crystal, system, theory, remark, "Ni 2p3/2 BE (vs. EF, one-point calibration to experiment) [eV]"
"bare, unpassivated NiSi(010) (space group No. 62, Pnma setting, b shortest)", "surface Ni atom (bonded to 5 Si, and to Cl and Nb of the adsorbate; 0.3 Å above the adsorbate-free surface's top heavy atom) beside reacted NbCl5 (split into Cl3Nb (on Ni and Si), Cl (on Si) and Cl (on Ni and Si)), areal coverage of 0.89 per square nanometer", r²SCAN ΔSCF on r²SCAN+rVV10 geometries, "its lab check passed, but had no case like this; the thin slab distorts; the surface is metastable, as it has a lower form; its calibration, in a metal, may not carry over; other products may be lower", 852.80